[PBEsol] hexagonal diamond silicon in No. 194, (10-11) facet, film thickness: 10.3 Å, termination: H: EA = 3.86 eV
[HSEsol] CuPt-ordered InAlP2, (11-20) facet, 8.0 Å thick film: EA = 3.95 eV
[PBEsol] GeSnSSe in R3m, (11-20) surface, 4.0 Å film: EA = 3.77 eV
[LDA] CdZnO2 in P3m1, (11-20) surface, 8.4 Å film: EA = 5.07 eV
[RPBE+D3] α-SnO in P4/nmm, sheet, 3 layers: EA = 3.67 eV [lab value: SnO (P4/nmm): electron affinity = 3.8 eV (printed film about 4 nm thick, UPS)]
[PBE] orthorhombic NaTaO3 (sodium tantalate) in No. 63, (100) facet, 14.4 Å thick film: EA = 3.50 eV
[vdW-DF2] LiPS3 in C2/m, (110) surface, 5.6 Å film: EA = 4.32 eV
[r2SCAN] orthorhombic CrAlO2Cl2 in No. 25, 2D sheet, 1-layer slab (remark: doubtful): EA = 4.67 eV
[HSE03] wurtzite MgO in P63mc, (10-10) surface, 14.3 Å film: EA = 2.26 eV [lab value: MgO (Fm-3m): electron affinity = 1 eV]
[r2SCAN+rVV10] alpha-quartz silica in No. 154, (0001) facet, 9.2 Å thick film: EA = 4.72 eV [lab value: SiO2 (phase not stated): electron affinity = 0.9 eV]
[BLYP] rock-salt scandium nitride in No. 225, (001) facet, 9.0 Å thick film: EA = 3.10 eV
[PBE] CdSnO3 in Pnma, (001) surface, 5.5 Å film: EA = 5.37 eV
[PBEsol] rhombohedral K4ZnP2 in No. 166, (11-20) facet, 8.4 Å thick film: EA = 2.46 eV
[LDA] InGaPAs in R3m, (11-20) surface, 8.3 Å film: EA = 4.12 eV
[MS2] Sn2S3Se in Cm, sheet, 2 layers (remark: doubtful): EA = 5.02 eV
[HSE06@PBE] rhombohedral GeSi3 in No. 160, (11-20) facet, film thickness: 3.9 Å, termination: H: EA = 2.60 eV
[PBE+D3(BJ)] SnP2S6 in R3, sheet, 1 layer: EA = 4.83 eV
[PBEsol] AlTaO4 (aluminum tantalate), slab model of the (001) surface, with a thickness of about 10 Å: EA = 3.85 eV
[PBE] rhombohedral Cd2Zn3S4Se in No. 160, (11-20) facet, 8.0 Å thick film: EA = 4.08 eV
[r2SCAN+D3(BJ)] KO3Cl phase II, (11-20) facet, 8.6 Å thick film: EA = 0.90 eV
[HSE06] rock-salt lead(II) sulfide, (110) facet, 10.6 Å thick film: EA = 4.14 eV [lab value: PbS (Fm-3m): electron affinity = 4.6 eV (300 K)]
[PBEsol] MgI2, Zn substituting for Mg in a sheet, 1 in 12: EA = 3.55 eV
[LDA] zinc-blende SiGe in No. 216, (110) facet, film thickness: 15.9 Å, termination: H: EA = 3.75 eV
[rev-vdW-DF2] hexagonal BN (boron nitride) in No. 187, 2D sheet, number of layers: 2 (remark: doubtful): EA = 1.57 eV [lab value: BN (cubic, F-43m): electron affinity = -0.3 eV]